DFT results

Within r2SCAN, Ta at the Σ17 (410)[001] symmetric tilt grain boundary in fcc Cu (substituting for Cu 2.7 Å from the boundary plane, one solute atom per 0.79 nm²) (remark: this method missed its lab check) is found to have a segregation energy from a substitutional site in bulk Cu (negative if bound) of -0.28 eV.
Within r2SCAN, Mg at the coincidence interface of Cu(111) with N-terminated wurtzite AlN(000-1) (substituting on the most open Cu site, one solute atom per 0.72 nm², matched at 13:9 surface cells, rotated by 13.9°, AlN strained by -2.2% and -2.2%) (remark: not checked against measurements; an idealized interface, with no sites tried inside the AlN; the cell's two interfaces act on each other across the thin layer) is found to have a segregation energy from a substitutional site in bulk Cu (negative if bound) of -1.36 eV.